DFT results

optB88-vdW on rev-vdW-DF2 geometries gives an ordered monolayer of the carboxylic acid C9H18O2 (R-COOH → RCOO* + ½ H2, R = octyl) on pristine Co(0001) (4.76 molecules per nm², 1 per cell) (remark: not checked against measurements) a reaction energy per molecule relative to the uncoated surface and gas-phase molecules (negative = favorable) of -2.02 eV.
scalar-relativistic r2SCAN gives a single gas-phase pair of neutral Be and F atoms (lowest electronic state found, spin-unrestricted) a net number of unpaired electrons at 0.25 Å of 1, a net number of unpaired electrons at 0.3 Å of 1, a net number of unpaired electrons at 0.35 Å of 1, a net number of unpaired electrons at 0.4 Å of 1, a net number of unpaired electrons at 0.45 Å of 1 and a net number of unpaired electrons at 0.5 Å of 1.
r2SCAN ΔSCF on HSE06 geometries gives a Hf atom (bonded to 7 O at 2.04 to 2.23 Å; 6.2 Å from the defect's centre; 4.0 Å into the orthorhombic Hf0.5Zr0.5O2 from the interface) at interstitial H (charge +1; 2.2 Å into the orthorhombic Hf0.5Zr0.5O2 from the interface) in a stack of orthorhombic Hf₀.₅Zr₀.₅O₂(100) film on an amorphous SiO₂ substrate (remark: atoms' shifts narrowly missed their lab check; one small model of the interface; the alloy is an ordered stand-in; the frozen core made Hf's shifts 21% too large in test molecules) a change in the same atom's Hf 4f binding energy on introducing the defect of 0.12 eV.
LAK on r2SCAN geometries predicts that an In atom (bonded to 6 O; 3.74 Å from the defect) at an O vacancy (charge +2; the missing O was bonded to 1 In, 1 Ga and 2 Zn; nearest metals Zn at 2.4 Å, Zn at 2.4 Å, Ga at 2.6 Å, Zn at 3.3 Å and Ga at 3.4 Å) in amorphous mixed oxide of indium, gallium and zinc in the atomic proportions 1:1:2 (remark: such values missed their lab check, which had only other elements; a learned potential made the glass; includes a lasting rearrangement of the glass) has a ¹¹⁵In quadrupolar coupling constant C_Q of 239 MHz.
rev-vdW-DF2 predicts that the reaction P2* → 2 P* on Si-terminated PtSi(011) (axes b < a < c) (remark: this method missed its lab check) has an activation energy from the adsorbed reactant of 0.75 eV.
rev-vdW-DF2//r2SCAN+rVV10 predicts that the reaction [C2H5O]* + Ru(tmm)(CO)3 → [C2H5O]Ru(tmm)(CO)2* + CO (Ru(tmm)(CO)3 = tricarbonyl(trimethylenemethane)ruthenium) at a full inhibitor layer of ethanol (bound by EtOH + OH* → C2H5O* + H2O; 5.6 per nm²) on Cu₂O(100) model of the Cu native oxide, with 5.6 bridging OH sites per nm² (1.43 nm² cell) (remark: not checked against measurements; from a constrained structure, not a true saddle) has a ΔE‡ relative to the separated reactants of 3.85 eV and an activation barrier from the adsorbed state of 4.19 eV.
ωB97X-D3(BJ) gives the gas-phase abstraction Ni(EtCp)2 + H → Ni(cyclo[C(CHCH3)CHCHCHCH])(EtCp) + H2 a d(C-H) for the reacting bond of reactant 1 of 1.10 Å, a Mayer bond order of the reacting C-H bond in the first reactant of 0.94, a Hirshfeld charge of Ni in the first reactant of 0.22 e and a C Hirshfeld charge (reaction site, first reactant) of -0.07 e.
transition-state theory on rev-vdW-DF2//r2SCAN+rVV10 predicts that the reaction MoO2Cl2 → MoO2Cl* + Cl* at a full inhibitor layer of pyrrole (bound by pyrrole → C4H4N* + ½ H2; 4.6 per nm²), less one molecule per cell, on bare Mo(110) surface (1.54 nm² cell, gas at 10 Pa) (remark: not checked against measurements; from a constrained structure, not a true saddle; the inhibitors move aside, over an unknown barrier; the product can fall back, so it assumes a further step that takes 1 s; with estimated vibrations) has a lg(r_net / s⁻¹) per site, competing pathways excluded, T = 250 °C of -18.9, a lg(r_net / s⁻¹) per site, competing pathways excluded, T = 400 °C of -14.7 and a lg(r_net / s⁻¹) per site, competing pathways excluded, T = 550 °C of -12.0.
r2SCAN+rVV10 gives parallel-stacked bilayer InSe in the AbbA BccB configuration (sites lettered from the bottom, anions in capitals, doped by two symmetric gates, carriers at 300 K, atoms held fixed) (remark: not checked against measurements) a fraction of the doped electrons in layer 1 from the bottom at n = 0.3×10¹³ cm⁻² of 0.49, a fraction of the doped electrons in layer 2 from the bottom at n = 0.3×10¹³ cm⁻² of 0.51, a fraction of the doped electrons in layer 1 from the bottom at n = 1×10¹³ cm⁻² of 0.49, a fraction of the doped electrons in layer 2 from the bottom at n = 1×10¹³ cm⁻² of 0.51, a fraction of the doped electrons in layer 1 from the bottom at n = 3×10¹³ cm⁻² of 0.49 and a fraction of the doped electrons in layer 2 from the bottom at n = 3×10¹³ cm⁻² of 0.51.
r2SCAN+rVV10 gives one Ne atom in methylated silica glass (SiCOH) with three Si atoms per methyl group (simulation cell Si₃₀C₁₀O₅₅H₃₀) (remark: not checked against measurements; the glass is a bond-switching model) a median permeation activation energy EP (5 cells, maximum along the most favorable pathway through the glass, measured from the free gas) of 0.09 eV, a ZPVE-corrected permeation energy barrier (top of the easiest percolation path through the glass, free gas taken as zero, median over 5 cells) of 0.11 eV, an activation energy for diffusion, from the most stable site to the top of the easiest path through the glass (median of 5 cells) of 0.24 eV and a diffusion barrier including zero-point energy, from the lowest-energy site to the top of the easiest path through the glass (median over 5 cells) of 0.25 eV.
optB88-vdW//rev-vdW-DF2 gives the reaction RuO(MeCp)* → RuO* + (MeCp)* on Ru(0001) (remark: this method puts whole depositions too far uphill) a reaction energy at infinite separation of the adsorbed species of 0.00 eV.
DFT (r2SCAN) predicts that an O atom (bonded to 1 Ga and 2 Zn; 2.97 Å from the defect) at an O vacancy holding two H (charge 0; as two H on metals; the missing O was bonded to 2 In and 2 Zn; nearest metals In at 2.0 Å, Zn at 2.2 Å, In at 2.3 Å, Zn at 2.5 Å and Zn at 3.5 Å) in low-density amorphous InGaZnO₄ (5.53 g/cm³) (remark: such values missed their lab check; a learned potential made the glass) has a C_Q(¹⁷O) of 3.76 MHz and a quadrupolar asymmetry parameter ηQ of 0.31.
r2SCAN+rVV10 predicts that SOCl2 adsorbed on hydroxylated monoclinic HfO2(-111), with 2.3 terminal OH and 2.3 bridging OH per nm² (coverage 0.76 per nm², intact) (remark: partly dissociated, with a bond stretched by over 18%; at best metastable, as a reacted form is lower in r2SCAN+rVV10) has a net Bader charge of the adsorbate of -0.14 e and a vacuum level shift upon adsorption of 0.55 eV.
harmonic transition-state theory on r2SCAN+rVV10//rev-vdW-DF2 predicts that Al(CH₃)₃* dissociation into Al(CH₃)₂* and CH₃* on the Al/Ni-terminated NiAl(110) surface (remark: the same calculation in rev-vdW-DF2 missed its lab check on barriers) has a log10 k_fwd (s⁻¹) at 200 °C of 12.6, a log10 k_fwd (s⁻¹) at 300 °C of 12.6, a log10 k_fwd (s⁻¹) at 400 °C of 12.7, a base-10 logarithm of the per-site reverse rate constant in s⁻¹ at 300 °C and unit coverages of 9.6 and a base-10 logarithm of the reactive sticking coefficient at 300 °C of 0.0.
DFT (r2SCAN) gives an additional C atom in a-Ta₃₆Si₁₄N₅₀ (in one cell, at the highest saddle of the easiest endless path, with nearby atoms N 1.37, Ta 2.05, Ta 2.15, Ta 2.43 Å away) (remark: a learned potential made the glass; no mode is imaginary here, as the unstable one also moves the host) a vibrational frequency ν_min of C (lowest of 3 modes, fixed host) of 302 cm-1, a ν2 of C (fixed host, ν1 ≤ ν2 ≤ ν3) of 733 cm-1 and a carbon vibrational wavenumber in the fixed host (highest of three modes) of 996 cm-1.
RPBE on r2SCAN geometries predicts that Ru on Ta's site in amorphous Ta4N5 (mean over sites) (remark: not checked against measurements; a learned potential made the glass; sites were chosen for an easy hop of the host's atom) has a binding energy of the solute–V_Ta pair at neighbouring sites (positive = bound) of -0.68 eV, a barrier to jump into a neighbouring Ta vacancy of 1.03 eV and an activation energy offset from tantalum self-diffusion by vacancy hopping (migration energy difference minus vacancy binding energy) of 0.29 eV.
ωB97M-V//ωB97X-D3(BJ) gives the gas-phase dissociation MoO2Et⁺ → MoO2 + C2H5⁺ (remark: not checked against measurements) a ΔE_diss(0 K) of 2.83 eV.
DFT (PBEsol) predicts that Gd-doped wurtzite Al₀.₆₇Sc₀.₃₃N with Gd on 12.5% of cation sites (stress-free, one quasi-random Al26Sc16Gd6N48 cell, lowest unconstrained path found for polarization reversal in 48 formula units) (remark: not checked against measurements) has a switching barrier Eb of 46.8 meV per formula unit.
r2SCAN on PBEsol geometries gives random substitution of niobium by silicon in niobium disilicide [P6₂22] (3.2 per 100 lattice sites, or 10% of the Nb sites) (remark: many defects may have changed form on relaxing) an approximate relative contribution of niobium to the PDOS at EF of 80 % and an approximate relative contribution of silicon to the PDOS at EF of 20 %.
hybrid DFT (HSE06) gives substitutional Mn (MnSi) in diamond cubic silicon [Fd-3m] (net spin 2 μB at charge +1 and 3 μB at charge 0) (remark: may be a broken-symmetry spin state; such barriers missed their lab check, and real ones can be far lower) a non-radiative electron-capture barrier by Marcus theory, starting from charge state +1 of 1.38 eV and a Marcus activation energy for hole capture by the defect in charge state 0 of 0.06 eV.
r2SCAN+rVV10 predicts that the reaction Si-C + HF → Si-F + H-C of one molecule with one Si-C bond in hydrogenated amorphous silicon carbonitride (SiCN:H) with 21% H (modelled as Si46N32C26H28) (at one 1.91 Å bond picked as typical, with the attacked Si bonded to 2 N and 2 C, and the leaving C to 1 H and 3 Si at angles of 97°, 112° and 127° to the bond, at the transition state) (remark: the glass is a bond-switching model) has a wavenumber of the imaginary mode with the remaining glass immobilised of 268 cm-1, an internuclear distance r between the attacked silicon and the leaving carbon of 2.14 Å, a d(Si–F) between the attacked atom and the F from the molecule of 2.05 Å, a distance d(F–H) between the molecule's F and the H being transferred of 1.36 Å and a distance between the leaving-group carbon and the transferring hydrogen of 1.17 Å.
scalar-relativistic PBE0 gives an isolated pair of neutral Sc and Hf atoms (lowest electronic state found, relative to the separate atoms) (remark: not checked against measurements) a pair interaction energy at an interatomic distance of 0.7 Å of 611.3 eV, a pair interaction energy at an interatomic distance of 0.8 Å of 360.9 eV and a pair interaction energy at an interatomic distance of 0.9 Å of 217.9 eV.
r2SCAN+rVV10//rev-vdW-DF2 predicts that CH₃OH* decomposition to CH₂OH* + H* on the Si termination of C49-TiSi₂(021) in the a < c < b cell setting (remark: the same calculation in rev-vdW-DF2 missed its lab check) has an activation energy from the adsorbed reactant of 1.26 eV and a TS energy vs. gas-phase reactant of 0.69 eV.
HISS gives a N-site vacancy (VN) in disilicon dinitride oxide [Cmc2₁] (net spin 1 μB at charge 0 and 0 μB at charge -1) (remark: the same atoms are lower as another defect; such values missed their lab check) an E(q = 0, Req of q = -1) − E(q = 0, Req of q = 0) of 1.32 eV, a Huang–Rhys factor S for relaxation in charge state 0 from the geometry of charge state -1 of 27, an effective phonon energy ħΩ in charge state 0, along the 0/-1 configuration coordinate of 43 meV, an E(q = -1, Req of q = 0) − E(q = -1, Req of q = -1) of 1.42 eV, a Huang–Rhys factor S for relaxation in charge state -1 from the geometry of charge state 0 of 24 and an effective phonon energy ħΩ in charge state -1, along the 0/-1 configuration coordinate of 52 meV.
transition-state theory on CCSD(T)//PBE0-D3(BJ) predicts that the gas-phase reaction Pb(OEt)4 → PbH(OEt)3 + MeCHO (remark: not checked against measurements) has a log10 of the high-pressure-limit rate constant in s⁻¹ at 200 °C of -7.6, a log10 of the high-pressure-limit rate constant in s⁻¹ at 300 °C of -4.0 and a log10 of the high-pressure-limit rate constant in s⁻¹ at 400 °C of -1.4.
rev-vdW-DF2 gives the transition state for diffusion of B into the Si-terminated CoSi2(111) surface (2.0 B atoms/nm², between its most stable site on the surface and that up to 2.58 Å deep) a height h of B above the top atoms of the bare surface of -1.66 Å, a shortest d(B–Si) of 1.91 Å, a shortest d(B–Co) of 2.06 Å and a B Bader charge of -0.99 e.
ωB97M-V//r2SCAN+rVV10 gives an inhibitor layer of trimethoxy(propyl)silane (bound by Si(nPr)(OMe)3 + H* → SiC5H13O2* + CH4O) on β-Si₃N₄(0001) surface with OH and NH densities of 6.0 and 6.0 nm⁻², respectively (1.50 nm² cell) (remark: r2SCAN+rVV10 missed its lab check on layers' densities and losses; the slab has a lower form; this layer may not form) a maximum coverage before sites run out or added molecules gain over 0.5 eV less than the first of 2.0 molecules per nm².
optB88-vdW//rev-vdW-DF2 gives the reaction 1/2 [RhCl(PF3)2]2(g) + 4/3 AlH3(N(CH3)3)(g) → RhAl(s) + 1/3 AlCl3(g) + 4/3 N(CH3)3(g) + 2 PF3(g) + 2 H2(g) (remark: this method missed its lab check, putting depositions too far uphill) a reaction energy (electronic) of -1.81 eV, a Gibbs free energy of reaction at 200 °C and 1 bar partial pressure of each gas of -4.55 eV, a Gibbs free energy of reaction at 300 °C and 1 bar partial pressure of each gas of -5.07 eV and a Gibbs free energy of reaction at 400 °C and 1 bar partial pressure of each gas of -5.59 eV.
LC-ωPBE-D3(BJ)/SMD//B3LYP-D4 with no outer waters gives the aqueous half-reaction [RuO4]⁻ + H2O + H⁺ + e⁻ ⇌ [RuO3(OH)(H2O)]⁻ (remark: the same calculation in ωB97M-V/SMD missed its lab check; the method's mean absolute error on like measurements is 0.44 V) a standard electrode potential vs SHE of 1.26 V.
PBE0-D3(BJ)//ωB97X-D3(BJ) gives the electron-induced cleavage of a free SnCl(OH) molecule into neutral SnCl, the OH⁺ fragment ion and 2 outgoing electrons (remark: not checked against measurements) a thermodynamic energy threshold E_thr at 0 K of 16.84 eV.
r2SCAN-D4//ωB97X-D3(BJ) predicts that gas-phase ligand exchange between MoOCl₄ and SiH₃N(CH₃)₂ to form MoO(N(CH₃)₂)Cl₃ and SiH₃Cl (remark: not checked against measurements) has a singlet TS enthalpy relative to isolated reactants (T = 298 K) of 19.8 kJ mol⁻¹.
r2SCAN + one-dimensional multiphonon theory with HSE06 coupling predicts that a Ti interstitial (Tiᵢ) in wurtzite gallium nitride (net spin 0 μB at charge +4 and 1 μB at charge +3) (remark: the repulsion is overstated; such values missed their lab check badly, and real capture can be far faster) has a hole-capture cross section of the +3 charge state at 300 K, direct multiphonon process of 1.2e-22 cm².